Benchmark for tetragonal Mn3Ge (I4/mmm)

Net moment: measured: 0.23 μB (saturation moment per atom, D0_22, 298 K, composition Mn3.4Ge) | calculated: r²SCAN 0.292 μB/atom; PBE 0.242 μB/atom